Crystal; Space group; Method; Remark; Result
CuGaSi; P-43m; GGA-PBE; doubtful; energy relative to the F4̄3m ordering -14.21 meV per atom
CsRbNaScF₆; P4/nmm; r²SCAN; doubtful: it includes the strain energy of another functional's geometry; energy relative to the F4̄3m ordering -3.333 meV per atom
CsRbSCl₆; P4/nmm; GGA-PBEsol; -; energy relative to the F4̄3m ordering -1.993 meV per atom
scandium cobalt telluride (ScCoTe); P4̄3m; GGA-PBEsol; -; energy relative to the F4̄3m ordering 533.0 meV per atom
NbNiSi; P4222; GGA-PBEsol; doubtful: it includes the strain energy of another functional's geometry; energy relative to the F4̄3m ordering 313.9 meV per atom
BaSrHfZrO6; P4/nmm; SevenNet-l3i5 (machine-learned potential); -; energy relative to the F4̄3m ordering 1.911 meV per atom
BaSrScTaO₆; P4/nmm; r2SCAN0; doubtful: it includes the strain energy of another functional's geometry; energy relative to the F4̄3m ordering -5.467 meV per atom
titanium orthosilicate; P4₁22; GGA-PBE; -; "energy relative to the F4̄3m ordering 16.53 meV per atom; max. Γ phonon freq. (computed cell) 1132 cm-1"
ordered In₀.₅Al₀.₅Sb; Ima2; revTPSS; doubtful: it includes the strain energy of another functional's geometry; energy relative to the F4̄3m ordering -3.464 meV per atom
LiCuS; P4/nmm; PBE0; doubtful: it includes the strain energy of another functional's geometry; energy relative to the F4̄3m ordering 28.35 meV per atom
Lu-Pt-Bi compound LuPtBi; P4/nmm; GGA-PBE; doubtful: it includes the strain energy of another functional's geometry; energy relative to the F4̄3m ordering 212.3 meV per atom
MnPtSb; P42/mmc; SCAN; doubtful: it includes the strain energy of another functional's geometry; energy relative to the F4̄3m ordering 171.2 meV per atom
Ru-Pt-Ag-Al compound RuPtAgAl; P4̄3m; r²SCAN; doubtful: it includes the strain energy of another functional's geometry; energy relative to the F4̄3m ordering 3.529 meV per atom
scandium gold germanide (ScAuGe); P4₂22; PET-OMat-S (machine-learned potential); -; energy relative to the F4̄3m ordering 368.6 meV per atom
sodium silver oxide (NaAgO); P4₂/mmc; GGA-PBEsol; -; energy relative to the F4̄3m ordering -24.21 meV per atom
CsKAgInCl6; P42/mmc; GGA-PBEsol; doubtful; energy relative to the F4̄3m ordering 18.42 meV per atom